Simulation summary

Formula & Functional & Remark & Thermodynamic threshold energy at 0 K [eV] \\
\hline
the gas-phase dissociative ionization e⁻ + BMe(OMe)2 → BMe(OMe) + OCH3⁺ (rearranged) + 2 e⁻ & B2GP-PLYP-D3(BJ)//ωB97X-D3(BJ) & not checked against measurements & 12.87 \\